Calculated properties

PBEsol run on Nb3AlC2N2 (Cm) finished: formation energy = -0.6 eV/atom
PBE run on Sr2NbAuO6 (Fm-3m) finished: formation energy = -2.0 eV/atom